Calculated properties

We ran rev-vdW-DF2//r2SCAN+rVV10 on a full inhibitor layer of butyltrihydroxysilane (bound by Si(nBu)(OH)3 → SiC4H11O3* + ½ H2) on clean (111) facet of Cu (A = 1.48 nm², θ = 5.4 molecules nm⁻²) (remark: r2SCAN+rVV10 missed its lab check on layers' densities and losses) and found that its reaction energy per molecule, averaged over the layer is -1.04 eV and its reaction energy of putting back the most weakly held molecule is -1.42 eV.

When a full inhibitor layer of (3-aminopropyl)triethoxysilane (bound by APTES + H* → SiC7H18NO2* + C2H6O) on amorphous SiO2 film surface with an areal OH density of 4.1/nm² (A = 1.45 nm², θ = 1.4 molecules nm⁻²) is calculated with rev-vdW-DF2//r2SCAN+rVV10 (remark: r2SCAN+rVV10 missed its lab check on layers' densities and losses; one patch of a glass that a learned potential made; the slab has a lower form), the reaction energy per molecule, averaged over the layer is -1.26 eV and the reaction energy of putting back the most weakly held molecule is -1.23 eV.

When a full inhibitor layer of octylphosphonic acid (bound by OctPO3H2 → OctPO3H2*) on amorphous Al2O3 with 7.2 OH per nm² (1.11 nm² cell, 4.5 molecules per nm²) is calculated with optB88-vdW//r2SCAN+rVV10 (remark: r2SCAN+rVV10 missed its lab check on layers' densities and losses; one patch of a glass that a learned potential made; some protons have moved; the slab has a lower form), the reaction energy per molecule, averaged over the layer is -2.50 eV and the reaction energy of putting back the most weakly held molecule is -2.42 eV.

When a full inhibitor layer of ethanethiol (bound by EtSH → C2H5S* + ½ H2) on clean (110) facet of W (A = 1.48 nm², θ = 6.1 molecules nm⁻²) is calculated with optB88-vdW//r2SCAN+rVV10 (remark: r2SCAN+rVV10 missed its lab check on layers' densities and losses; the full layer's count is a toss-up), the reaction energy per molecule, averaged over the layer is -2.29 eV and the reaction energy of putting back the most weakly held molecule is -2.31 eV.

We ran ωB97M-V//r2SCAN+rVV10 on a full inhibitor layer of tris(dimethylamino)(methyl)silane (bound by SiMe(NMe2)3 + H* → SiC5H15N2* + C2H7N) on amorphous HfO2 with 6.7 OH per nm² (1.19 nm² cell, 1.7 molecules per nm²) (remark: r2SCAN+rVV10 missed its lab check on layers' densities and losses; one patch of a glass that a learned potential made; this layer may not form) and found that its reaction energy per molecule, averaged over the layer is -1.50 eV and its reaction energy of putting back the most weakly held molecule is -1.58 eV.

When a full inhibitor layer of 1,2-ethanedithiol (bound by ethanedithiol → C2H5S2* + ½ H2) on clean TiN(100) (A = 1.78 nm², θ = 3.4 molecules nm⁻²) is calculated with RPBE//r2SCAN+rVV10 (remark: r2SCAN+rVV10 missed its lab check on layers' densities and losses), the reaction energy per molecule, averaged over the layer is -0.46 eV and the reaction energy of putting back the most weakly held molecule is 0.03 eV.

We ran rev-vdW-DF2//r2SCAN+rVV10 on a full inhibitor layer of hexamethyldisilazane (bound by SiMe3(NHSiMe3) → Si2C6H18N* + ½ H2) on bare Ru(0001) (1.57 nm² cell, 1.9 molecules per nm²) (remark: r2SCAN+rVV10 missed its lab check on layers' densities and losses) and found that its reaction energy per molecule, averaged over the layer is -1.02 eV and its reaction energy of putting back the most weakly held molecule is -1.00 eV.

We ran RPBE//r2SCAN+rVV10 on a full inhibitor layer of hexafluoroacetylacetone (enol) (bound by Hhfac → C5HO2F6* + ½ H2) on clean (110) facet of Mo (A = 1.54 nm², θ = 2.6 molecules nm⁻²) (remark: r2SCAN+rVV10 missed its lab check on layers' densities and losses) and found that its reaction energy per molecule, averaged over the layer is -1.01 eV and its reaction energy of putting back the most weakly held molecule is -0.10 eV.

We ran ωB97M-V//r2SCAN+rVV10 on a full inhibitor layer of benzaldehyde (bound by benzaldehyde + H* → C7H7O*) on amorphous Si3N4 with 4.3 NH2 and 4.3 NH per nm² (1.16 nm² cell, 4.3 molecules per nm²) (remark: r2SCAN+rVV10 missed its lab check on layers' densities and losses; one patch of a glass that a learned potential made; the slab has a lower form; this layer may not form) and found that its reaction energy per molecule, averaged over the layer is -1.03 eV and its reaction energy of putting back the most weakly held molecule is -0.97 eV.

We ran RPBE//r2SCAN+rVV10 on a full inhibitor layer of 3-hexyne (bound by hexyne → C6H9* + ½ H2) on clean (111) facet of Pt (A = 1.67 nm², θ = 3.0 molecules nm⁻²) (remark: r2SCAN+rVV10 missed its lab check on layers' densities and losses) and found that its reaction energy per molecule, averaged over the layer is 0.09 eV and its reaction energy of putting back the most weakly held molecule is 1.51 eV.

When a full inhibitor layer of 3-hexyne (bound by hexyne + H* → C6H11*) on amorphous MoO3 with 4.1 OH/nm² (model of the native oxide on Mo) (A = 1.46 nm², θ = 2.7 molecules nm⁻²) is calculated with r2SCAN+rVV10 (remark: this method missed its lab check on layers' densities and losses; one patch of a glass that a learned potential made), the reaction energy per molecule, averaged over the layer is -1.73 eV and the reaction energy of putting back the most weakly held molecule is -1.59 eV.

We ran ωB97M-V//r2SCAN+rVV10 on a full inhibitor layer of butanethiol (bound by BuSH + OH* → C4H9S* + H2O) on hydroxylated m-ZrO2(-111) slab carrying 4.5 bridging OH per nm² (A = 1.33 nm², θ = 3.0 molecules nm⁻²) (remark: r2SCAN+rVV10 missed its lab check on layers' densities and losses) and found that its reaction energy per molecule, averaged over the layer is -0.29 eV and its reaction energy of putting back the most weakly held molecule is -0.06 eV.